* bare W(110), reaction [C5H7O2]* + HfCp(NMe2)3 → NMe2* + [C5H7O2]Hf(C5H5)(NMe2)2* (HfCp(NMe2)3 = (cyclopentadienyl)tris(dimethylamido)hafnium) at a full inhibitor layer of acetylacetone (enol) (bound by Hacac → C5H7O2* + ½ H2; 2.7 per nm²), 1.48 nm² cell: rev-vdW-DF2//r2SCAN+rVV10 (remark: not checked against measurements; from a constrained structure, not a true saddle) ETS − E(separated reactants) 4.07 eV, ΔE‡ (from the adsorbed state) 4.75 eV
* amorphous HfO2 with 6.7 OH per nm², reaction O-[C4H12NSi]* + HfCp2Cl2 → O-Hf(C5H5)2Cl* + [C4H12NSi]Cl (HfCp2Cl2 = dichlorobis(cyclopentadienyl)hafnium) at a full inhibitor layer of bis(dimethylamino)dimethylsilane (bound by SiMe2(NMe2)2 + H* → SiC4H12N* + C2H7N; 1.7 per nm²), less one molecule per cell,, 1.19 nm² cell: rev-vdW-DF2//r2SCAN+rVV10 (remark: not checked against measurements; an unconfirmed saddle; one patch of a glass that a learned potential made) ETS − E(separated reactants) 1.38 eV, ΔE‡ (from the adsorbed state) 2.56 eV
* bare Ru(0001), reaction TiBr4 → TiBr3* + Br*, 1.01 nm² cell: RPBE//r2SCAN+rVV10 (remark: r2SCAN+rVV10 missed its lab check on barriers; a higher saddle may lie on the way; other bonds change too) ETS − E(separated reactants) -1.56 eV
* TiO2 in the amorphous state, reaction Ti-O + HF → Ti-F + H-O of one molecule with one Ti-O bond, breaking one 1.88 Å bond, chosen for its low saddle-point energy, between an attacked Ti with 6 O ligands and a leaving O linking 3 Ti at 94° and 131° to the bond: r2SCAN on r2SCAN+rVV10 geometries (remark: barely checked against measurements; a learned potential made the glass; probably about 0.2 eV too low, to judge by coupled cluster on molecules; the search is unsure in glasses with a metal; the attacked bond doesn't fully break; a higher saddle may lie on the way) saddle-point energy (isolated molecule + pristine glass taken as zero) 0.06 eV, energy barrier relative to the most stable pre-reaction complex at the bond 0.27 eV